bond scission of adsorbed BH2Cl that gives BHCl* and H* on tungsten (110) by r²SCAN+rVV10//rev-vdW-DF2 (remark: the same calculation in rev-vdW-DF2 missed its lab check) -> activation barrier from the adsorbed reactant 0.46 eV, energy of the transition state relative to the gas-phase reactant -2.75 eV
freestanding HfO2 membrane with (100) faces and 8 cation layers, derived from the tetragonal P42/nmc polymorph, planes indexed using lattice constants 3.6, 3.6, 5.2 Å, after adsorption of 3 NH3 on each face of the 37 Å² cell by one-shot HSE06 on r²SCAN+rVV10 orbitals and geometries (remark: not checked against measurements; some molecules are loosely bound and turn easily; sensitive to the arrangement of H; the k-mesh can miss a band edge) -> electron affinity (from the bulk band edge, face with the higher vacuum level) -0.17 eV, electron affinity (from the bulk band edge, face with the lower vacuum level) -0.23 eV
complex formation in water (C2H4O2 + [MoO4]²⁻ → [MoO3(C2H3O2)(OH)]²⁻), ligand, in any protonation state: acetate by ωB97M-V/SMD//B3LYP-D4 with 12 explicit outer waters plus a DLPNO-CCSD(T) correction found without them (remark: not checked against measurements, and ωB97M-V/SMD's mean absolute error on binding constants is 1.8 log units; a species often fell apart among outer waters) -> log10 of the equilibrium constant at 25 °C -1.3
Ti_Si at the (110) twin boundary of MnP-type NiSi, areal solute density 1/0.68 nm⁻² by DFT-r2SCAN (remark: not checked against measurements) -> segregation energy from a substitutional site in bulk NiSi (negative if bound) (most stable site) -0.95 eV
reaction Rh(hfac)(CO)2* + O* → Rh(CO)2* + CF3C(O)2CHC(CF3)O* on Rh(211), hfac: hexafluoroacetylacetonate by RPBE//rev-vdW-DF2 (remark: the path may rise further; the barrier may be too low, as DFT didn't follow the whole path; a much lower path may exist; only an estimate, as no saddle converged) -> activation barrier from the separately adsorbed reactants 1.41 eV
gaseous TeCl4, name: tellurium tetrachloride by binary-encounter-Bethe (BEB) theory on Hartree-Fock orbitals with an ωB97M-V threshold (remark: not checked against measurements) -> peak total electron-impact ionization cross section 16.1 Å², electron energy at the peak of the ionization cross section 70 eV
[Zr(C2O4)2(H2O)4] (solvent: water), square antiprismatic, singlet, ligand bound by 4 carboxyl O; ligand, in any protonation state: oxalate by ωB97M-V/SMD//B3LYP-D4 with no outer waters -> intrinsic atomic orbital charge on Zr 1.80 e, mean intrinsic atomic orbital charge per oxalate ligand -1.31 e, mean intrinsic atomic orbital charge per water ligand 0.21 e, intrinsic atomic orbital charge on the most positive H 0.444 e
Si(100)-(2×1) with two Cl atoms per dimer, one at each end, C atom (in C4H8O; bonded to 3 H and C) of reacted butanal (inserted into a surface Si-Si bond), coverage = 0.85/nm2 by PBEsol ΔSCF on r²SCAN+rVV10 geometries (remark: not checked against measurements; other products may be lower) -> core-level C 1s binding-energy shift (relative to C bonded to 3 H and C in gaseous butanal) -0.89 eV
the Σ17 (530)[001] symmetric tilt grain boundary in fcc Ir by DFT-r2SCAN (remark: this method missed its lab check) -> grain boundary energy 1.942 J/m², excess volume per area 0.39 Å
Al(N(CH3)2)Cp* → Al(N(CH3)2)* + Cp* on Al/Rh-terminated RhAl(110) (* = adsorbed) by harmonic transition-state theory on optB88-vdW//rev-vdW-DF2 (remark: the same calculation in rev-vdW-DF2 missed its lab check on barriers; no saddle, and the path may rise further) -> log10 of the forward rate constant in s⁻¹ (200 °C) 10.3, log10 of the forward rate constant in s⁻¹ (300 °C) 10.6, log10 of the forward rate constant in s⁻¹ (400 °C) 10.9, log10 of the backward rate constant in s⁻¹ (300 °C, per site at unit coverages) 9.7
beta-Ga2O3 [C2/m], vacancy of Ga, on the Ga site with 4 O neighbours at a mean 1.84 Å, net spin 2 μB at charge -1 and 1 μB at charge -2, in a metastable form at charge -1 by DD-r²SCAN (remark: one charge is never the lowest (negative U); the host also self-traps holes; such values missed their lab check) -> vertical emission energy if radiative (hole capture at charge -2) 0.97 eV, vertical photoionization energy (hole release from charge -1) 3.78 eV
acid-hydrolytic rupture of the Si–N linkage of Si(NH2)F2-NH2 (a molecular model of silicon nitride) by H3O⁺ in aqueous media, 1 M etchant, 3 more waters treated explicitly, associative channel by LC-ωPBE-D3(BJ)/SMD//B3LYP-D4 (remark: this method missed its lab check; the change with temperature is unreliable; another path, with a much lower barrier, may be taken instead; ωB97M-V's Si-N barriers are far below those from measured etch rates) -> log10 of the Eyring rate per bond in s⁻¹ (80 °C, 1 mol/L of etchant) 3.3, log10 of the Eyring rate per bond in s⁻¹ (160 °C, 1 mol/L of etchant) 5.3
CHC/NiSi2(111) adlayer system with Si termination, 1.15 nm² surface supercell by RPBE//rev-vdW-DF2 (remark: not checked against measurements; the surface itself rearranges; at best metastable in rev-vdW-DF2; lies above a mixture of thinner and denser layers in rev-vdW-DF2) -> mean formation energy per adsorbate (11.3 per nm², against CH4(g) and H2(g)) 4.52 eV
aqueous conversion of [Pb(HO2)(H2O2)(OH)] (distorted trigonal pyramidal, singlet, ligand bound by 1 O and 1 OH, protonated at O ×2 and coordinated O) to [Pb(HO2)2(H2O)] (trigonal pyramidal, singlet, ligand bound by 2 O, protonated at O ×2), balanced by liquid water; ligand, in any protonation state: peroxide by PBE0-D3(BJ)/SMD//B3LYP-D4 with no outer waters (remark: not checked against measurements) -> standard Gibbs energy change at 25 °C 1.2 kJ/mol
a-InGaZnO4 (low density, 4.75 g/cc), O atom (bonded to 1 Ga and 2 Zn; 3.73 Å from the defect) at interstitial H (charge -1; as a hydroxyl; nearest metals Ga at 2.4 Å, Ga at 2.5 Å, Zn at 2.5 Å, Zn at 3.2 Å and In at 3.4 Å) by DFT-r2SCAN (remark: not checked against measurements; a learned potential made the glass; metals trap two of the electrons, and in HSE06 such forms are almost never as stable as charge +1; includes a lasting rearrangement of the glass; without the cell's charged background, about 0.2 eV higher per unit of positive charge; with the core hole its sign may differ) -> initial-state O 1s binding-energy shift (relative to its element's mean in the defect-free film) 0.14 eV, initial-state O 1s binding-energy shift (relative to the same atom without the defect) 0.12 eV
single Mo atom adsorbed on Mo(110) with 14.3 preadsorbed Si atoms per nm², 1.12 nm² surface supercell by r²SCAN+rVV10//rev-vdW-DF2 (remark: the same calculation in rev-vdW-DF2 missed its lab check on clean surfaces; the surface itself rearranges) -> formation energy (against Mo(s)) 0.04 eV, change in adsorption energy from the clean surface (positive if weaker) -1.14 eV
anatase TiO2 with 1 Be for Ti and 1 W for Ti in 8 formula units, lowest arrangement found, stress-free, space group P1, the ideal anatase cell's axes a ≤ b, single domain at 0 K and fixed strain by DFT-PBEsol (remark: the same calculation in r2SCAN+rVV10 missed its lab check; the cell is polar, so this may be a frozen ferroelectric's response) -> mean static permittivity 39.1, static permittivity along a 47.2, static permittivity along b 45.9, static permittivity along c 24.3
SiH3(NMe2) adsorbed on bare Ru(0001), coverage 0.99 per nm², reacted: split into SiC2H6N (on Ru) and 3 × H (on Ru), 3 Si-H bonds opened by r²SCAN+rVV10 -> net Bader charge on the adsorbate's original atoms 0.05 e, work function change on adsorption -0.96 eV
alpha-Al2O3, N replacing O complexed with Cu in an interstitial position, ground-state configuration in each charge state by DFT-HSE06 (remark: not checked against measurements) -> relaxation volume (charge +1, Fermi level at the valence band top) 12.0 Å³, relaxation volume (charge +1, Fermi level at the conduction band bottom) 20.2 Å³
isolated C⁰–Kr⁰ atom pair, lowest of the calculated electronic states by scalar-relativistic r²SCAN -> highest occupied orbital energy (0.125 Å apart) -3.62 eV, highest occupied orbital energy (0.15 Å apart) -3.57 eV, highest occupied orbital energy (0.2 Å apart) -2.65 eV, highest occupied orbital energy (0.25 Å apart) -2.98 eV, highest occupied orbital energy (0.3 Å apart) -3.18 eV, highest occupied orbital energy (0.35 Å apart) -3.64 eV
Zn2SnO4 [P4122], Ga on Zn's site, on the 4a site with 6 O neighbours at a mean 2.13 Å, in the growth that favours it most, with chemical potentials relative to the elements of -1.2 eV for Ga and -0.48 eV for Zn by r²SCAN with HSE06 band edges + a hydrogenic model with r²SCAN's band mass (remark: not checked against measurements) -> formation energy with Fermi level at valence band top (charge 0) 0.39 eV
formation of CH2NH2* and H* from CH3NH2* on the Mo/N-terminated β-Mo2N(001) slab by RPBE//rev-vdW-DF2 -> activation barrier from the adsorbed reactant 1.08 eV, energy of the transition state relative to the gas-phase reactant 0.33 eV
first Si-N cleavage intermediate (silicon nitride cluster model Si(NH2)3-NHSiH3, etching species H2F3⁻, aqueous), 3 further explicit waters, etchant at 1 mol/L, associative path; at this point: adduct by B3LYP-D4/C-PCM -> Si-N distance (bond to the leaving group) 1.737 Å, Si-F distance (new bond) 1.730 Å, angle between the new bond and the bond to the leaving group 91 degrees
β-Si3N4(0001) terminated with 6.0 NH2/nm² and 6.0 NH/nm², etch step (*N)2(*NH)SiF + HF(g) → (*N)(*NH)SiF2 + *NH (HF breaking the Si-N back bond (to *N), with a neighbouring group of the surface as the proton's relay), surface unit cell of 1.50 nm² by ωB97M-V//r²SCAN+rVV10 (remark: r2SCAN+rVV10 missed its lab check on barriers) -> activation barrier (from the adsorbed state) 2.27 eV, transition-state energy (relative to the separated reactants) 1.61 eV, reverse barrier 1.52 eV